Mg3RhGa2 (Immm), +2% uniaxial strain along [100], other dimensions held by optB86b-vdW => electronic density of states near the Fermi level (within about 0.2 eV) 0.457 states/eV per atom
cubic Ga<sub>2</sub>Sc<sub>6</sub>N (Fm-3m), ε<sub>biax</sub> = +1% in the (001) plane, all other strains zero by OFR2 => electronic density of states near the Fermi level (within about 0.2 eV) 0.951 states/eV per atom
cubic AlY<sub>3</sub>N (Pm-3m), (111)-plane biaxial strain: +1.6% by HSE => electronic density of states near the Fermi level (within about 0.2 eV) 0.363 states/eV per atom, strain energy 7.148 meV atom⁻¹, mean in-plane stress (negative in compression) 3.226 GPa
Ga5PSb4 (R3m) by MS-PBEl => electronic density of states near the Fermi level (within about 0.2 eV) 0.033 states/eV per atom
tetragonal Ga<sub>2</sub>Rh<sub>3</sub>Mo (P4/mmm) by MS2 => electronic density of states near the Fermi level (within about 0.2 eV) 0.471 states/eV per atom
HfTiMoZn (P4mm) by vdW-DF3-opt2 => electronic density of states near the Fermi level (within about 0.2 eV) 0.901 states/eV per atom, mean Fermi velocity ⟨v<sub>F</sub>⟩ 3.410 10⁵ m/s
hexagonal Ag<sub>2</sub>Ni<sub>3</sub>Ba (P6/mmm), at the lattice parameters of BaPt<sub>3</sub>Ag<sub>2</sub> by TM => electronic density of states near the Fermi level (within about 0.2 eV) 0.919 states/eV per atom, degree of spin polarisation around E<sub>F</sub> -58.12 %, largest single-site spin moment (m<sub>max</sub>) 0.275 μ_B
tetragonal Ru<sub>2</sub>LaSiAs (I4mm) by r2SCAN+SOC => electronic density of states near the Fermi level (within about 0.2 eV) 0.426 states/eV per atom
SnGe (C2/m), at 8 GPa by vdW-DF-cx => electronic density of states near the Fermi level (within about 0.2 eV) 0.015 states/eV per atom
tetragonal Cu<sub>2</sub>NiSc<sub>3</sub> (P4/mmm) by LDA => electronic density of states near the Fermi level (within about 0.2 eV) 0.760 states/eV per atom
tetragonal Cu<sub>3</sub>Ti (P4/mmm) by N12-SX => electronic density of states near the Fermi level (within about 0.2 eV) 0.435 states/eV per atom, mean Fermi velocity ⟨v<sub>F</sub>⟩ 7.456 10⁵ m/s
orthorhombic InSc<sub>2</sub>Ag (Pmmm) by r²SCAN => electronic density of states near the Fermi level (within about 0.2 eV) 0.687 states/eV per atom, mean Fermi velocity ⟨v<sub>F</sub>⟩ 3.309 10⁵ m/s, direction-averaged ω<sub>p</sub> 3.837 eV, bulk resistivity × MFP, directional mean 14.69 10⁻¹⁶ Ω m²